Computed values

[PBEsol] Ca1 O4 W1 (space group I4_1/a, tetragonal): energy of formation = -2.70 eV per atom [expt.: formation enthalpy -387 kcal/mol (298 K)]
[HSE06] La3NiSn (space group P63/mmc) (remark: doubtful: it includes the strain energy of another functional's geometry): energy of formation = -0.48 eV per atom
[MACE-MPA-0 (machine-learned potential)] Ca3 In1 O1 (space group Pm-3m, cubic): energy of formation = -1.48 eV per atom
[r2SCAN+D3(BJ)] Sn3TeSe8 (space group R-3m), sheet, 1 layer: energy of formation = -0.24 eV per atom
[r2SCAN] Ir3Si2 (space group P-3m1): energy of formation = -0.68 eV per atom
[PET-MAD-S 1.6 (machine-learned potential)] Rh6SnPb (space group Cmmm): energy of formation = -0.13 eV per atom
[SevenNet-0 (machine-learned potential)] Ru1 Sc4 Zn1 (space group P4/mmm, tetragonal) (remark: doubtful: it relaxed to a cell whose proportions differ from the given one's by over 8%): energy of formation = -0.35 eV per atom
[PBEsol] B4 Mo1 Ta3 W4 (space group Amm2, orthorhombic): energy of formation = -0.45 eV per atom
[PBEsol] Cu2 Se3 Si1 (space group Cc, monoclinic): energy of formation = -0.28 eV per atom
[r2SCAN+rVV10] Co1 Fe8 Pd1 Pt6 (space group P-1, triclinic) (remark: doubtful: it includes the strain energy of another functional's geometry): energy of formation = -0.27 eV per atom
[r2SCAN] Bi3 In1 Te4 (space group I4/mmm, tetragonal): energy of formation = -0.16 eV per atom
[MACE-MPA-0+D3(BJ) (machine-learned potential)] Ba1 Bi1 O4 Sb1 (space group C2/m, monoclinic): energy of formation = -1.98 eV per atom
[MACE-MPA-0 (machine-learned potential)] Au2 Co1 Ni1 Sn8 (space group I4/mmm, tetragonal): energy of formation = -0.12 eV per atom
[vdW-DF3-opt2] Al1 As3 B3 N1 (space group Amm2, orthorhombic) (remark: doubtful: it includes the strain energy of another functional's geometry): energy of formation = -0.16 eV per atom
[r2SCAN] Hf2 Ni1 Zr1 (space group P4/mmm, tetragonal): energy of formation = -0.19 eV per atom
[WC] ordered BaIn2.5Al1.5 (space group P-4m2, tetragonal) (remark: doubtful: it includes the strain energy of another functional's geometry): energy of formation = -0.37 eV per atom